{"compound": "MgCsTeBr", "space_group": "P21/c", "method": "DFT (r2SCAN)", "D_calc [g/cm3]": 3.90, "E_hull (compound itself excluded from the hull) [meV atom⁻¹]": 47, "E_coh per atom [eV per atom]": 2.99}
{"compound": "PdSe", "space_group": "P42/mmc", "method": "hybrid DFT (HSE06)", "D_calc [g/cm3]": 7.03, "E_hull (compound itself excluded from the hull) [meV atom⁻¹]": 13, "experiment": "PdSe (P42/m): density 7.8 g/cm³"}
{"compound": "MoScN2", "space_group": "Pnma", "system": "nonmagnetic calculation", "method": "DFT (r2SCAN)", "D_calc [g/cm3]": 6.59, "E_coh per atom [eV per atom]": 6.17, "DOS at E_F [per eV per atom]": 0.061}
{"compound": "Hf2TaNbC4", "space_group": "Imma", "method": "DFT (r2SCAN)", "D_calc [g/cm3]": 11.97, "E_hull (compound itself excluded from the hull) [meV atom⁻¹]": 0, "E_coh per atom [eV per atom]": 8.10, "DOS at E_F [per eV per atom]": 0.30}
{"compound": "ScCeSb2", "space_group": "R-3m", "method": "DFT (r2SCAN)", "D_calc [g/cm3]": 6.02, "E_hull (compound itself excluded from the hull) [meV atom⁻¹]": 24, "E_coh per atom [eV per atom]": 4.52, "DOS at E_F [per eV per atom]": 0.39}
{"compound": "Ga8TlBr8Cl7", "space_group": "P1", "method": "rev-vdW-DF2", "D_calc [g/cm3]": 3.75, "E_hull (compound itself excluded from the hull) [meV atom⁻¹]": 53}
{"compound": "TaBa2TlO6", "space_group": "Fm-3m", "method": "DFT (r2SCAN)", "D_calc [g/cm3]": 8.37, "E_hull (compound itself excluded from the hull) [meV atom⁻¹]": -35, "E_coh per atom [eV per atom]": 5.77}
{"compound": "Zn17La2", "space_group": "R-3m", "method": "DFT (r2SCAN)", "D_calc [g/cm3]": 7.46, "E_hull (compound itself excluded from the hull) [meV atom⁻¹]": -2, "E_coh per atom [eV per atom]": 2.03, "DOS at E_F [per eV per atom]": 0.21}
{"compound": "Na2(BH4)Cl", "space_group": "P4/nbm", "method": "r²SCAN+rVV10", "D_calc [g/cm3]": 1.69, "E_hull (compound itself excluded from the hull) [meV atom⁻¹]": 0, "E_coh per atom [eV per atom]": 3.23}
{"compound": "La2CaTe4", "space_group": "R-3m", "method": "r²SCAN+rVV10", "D_calc [g/cm3]": 5.24, "E_hull (compound itself excluded from the hull) [meV atom⁻¹]": 119, "E_coh per atom [eV per atom]": 4.73}
{"compound": "TiAlYCaO6", "space_group": "P21", "method": "DFT (r2SCAN)", "D_calc [g/cm3]": 4.67, "E_hull (compound itself excluded from the hull) [meV atom⁻¹]": 3, "E_coh per atom [eV per atom]": 6.69}
{"compound": "CaB2O6H4", "space_group": "C2/c", "method": "DFT (r2SCAN)", "D_calc [g/cm3]": 2.55, "E_hull (compound itself excluded from the hull) [meV atom⁻¹]": 0, "E_coh per atom [eV per atom]": 5.21, "experiment": "density 2.54 g/cm³ (vimsite)"}